- Bi2 Ge1 Sb2 Te7 (space group P3m1): DFT (LDA) (remark: doubtful: the gap is so narrow that the bands may be inverted) electron effective mass m* 0.10 mₑ